| Compound | Case | Functional | Hf–O_carboxyl bond distance [Å] | Length of the bond between Hf and the amine N of the ligand [Å] | min. bond length (Hf-OH) [Å] | Longest Hf–OH bond length [Å] |
|---|---|---|---|---|---|---|
| aqueous [Hf(C2H4NO2)(OH)4]⁻ | distorted octahedral, singlet, ligand bound by 1 amine N and 1 carboxyl O; ligand, in any protonation state: glycinate | B3LYP-D4/C-PCM with no outer waters | 2.223 | 2.428 | 2.039 | 2.065 |